Calculated properties

We ran DFT-PBE on Hg4S7SeZn4 (space group P3m1, No. 156) (-4.5% uniaxial strain along [0001]) and found that its lowest optical phonon at the zone centre (negative if imaginary) is 15.82 cm⁻¹.

We ran DFT-PBE on a 2D slab of CuO2Sn (+1.5% uniaxial strain in its plane, at right angles to a shortest lattice vector) and found that its energy relative to the unstrained cell is 0.561 meV/atom and its uniaxial stress, positive in tension is 0.544 N/m.

When PdPtW6 (space group P4/mmm, No. 123) is calculated with PET-OMat-S (machine-learned potential), the shear modulus (Hill average) is 98.45 GPa, the Young's modulus (Hill average) is 261.8 GPa, the elastic constant C11 is 314.1 GPa, the elastic constant C12 is 225.0 GPa, the elastic constant C13 is 227.2 GPa and the elastic constant C33 is 314.1 GPa.

We ran DFT (LDA) on NiCuO4 (space group Amm2) and found that its volume is 8.6 Å³/atom.